DFT results

* Bi6O8S (space group R-3): PBEsol a-axis length 6.744 Å, c lattice constant 20.00 Å
* Zn2AgSr3Ba3 (space group P31m), neutral boron interstitial defect, 27-atom simulation cell, with respect to the elemental phases: r²SCAN E_form 0.90 eV
* Rh6Mg5P (space group C2/m), iron replacing rhodium (13-fold site), site fraction 1/12: HSE06 (remark: doubtful: it includes the strain energy of another functional's geometry) substitutional energy 0.86 eV
* MnRu2As (space group Fm-3m), (110) surface, 4.2 Å film: PBEsol surface energy 1.83 J/m2
* CrInO3 (100) (space group Pnma), 5.4-Å-thick slab: HSE06 (remark: not the ground state) computed band gap 1.78 eV
* RbLiCl2 (space group P4/nmm), (100) surface, 7.1 Å film: HSE12s computed band gap 6.03 eV
* barium monosilicide (BaSi) (space group Pnma), neutral missing barium atom, 32-atom simulation cell: PBEsol DOS within ~0.4 eV of EF 0.479 states/eV per atom
* Al2V5 (space group C2/m): PET-OMat-S (machine-learned potential) bulk modulus B 154 GPa
* AgPd3Ca2As4 (space group P-4m2), neutral silver self-interstitial, 40-atom simulation cell, with respect to the elemental phases: r²SCAN+D3(BJ)-ATM+SOC (remark: doubtful: it includes the strain energy of another functional's geometry) E_form 1.55 eV
* Cu3CaO4 (space group Cmmm): HSE06 (remark: doubtful) computed maximum bandgap in the neighbourhood of the Fermi energy 2.615 eV, computed highest occupied to lowest unoccupied eigenvalue gap 2.615 eV, max. atomic spin moment ms 0.650 μ_B
* Ti2V2ZnAlC2 (space group Imm2): r²SCAN computed band gap 0.00 eV
* zinc orthotitanate (Zn2TiO4) (space group Imma), neutral missing titanium atom, 28-atom simulation cell, with respect to the elemental phases: PET-OMat-S+D3(BJ) (machine-learned potential) E_form 13.22 eV
* Co4Fe (0001) (space group R-3m), 8.0-Å-thick slab: r²SCAN net magnetic moment μ 2.08 μ_B/atom
* WZrMn2O8 (space group Cmmm): r²SCAN (remark: not the ground state) net magnetic moment μ 0.67 μ_B/atom
* Al3Mn (space group P42/mnm): MACE-MPA-0 (machine-learned potential) bulk modulus B 92 GPa
* InCuLa (space group P31m), magnesium replacing indium, site fraction 1/9: r²SCAN DOS within ~0.4 eV of EF 0.635 states/eV per atom
* Cu2Ni2Ru (space group R-3m): SevenNet-0 (machine-learned potential) (remark: without LO-TO splitting) highest Γ-point phonon frequency 226 cm^-1
* Sr3Au9Ag2 (space group C2/m), Zn substituting for Au (8-fold site), 1 in 18: PET-OMat-S (machine-learned potential) substitutional energy -0.14 eV
* In2Ni4Sr (100) (space group I4/mcm), 7.8-Å-thick slab: HSE06 workfunction 4.04 eV
* tantalum diarsenide (TaAs2), (101) thin film, approximately 10 Å thick, with Ge on the outermost As sites: HSE06 workfunction 4.68 eV
* Sc6CN2, (100) thin film, thickness t ≈ 14 Å (ordered-cell indices), Al substitution at the outermost Sc sites: LDA workfunction 4.19 eV
* VHf2S4Se2 (space group C2/m), nanosheet, 1L: LDA workfunction 5.96 eV
* Al3Ga2InN6 (space group P31m): HSE06 computed maximum bandgap in the neighbourhood of the Fermi energy 3.463 eV, computed highest occupied to lowest unoccupied eigenvalue gap 3.463 eV
* AuCu2Sn3 (space group P-3m1), (10-10) surface, 7.3 Å film: HSE06 DOS within ~0.2 eV of EF 0.431 states/eV per atom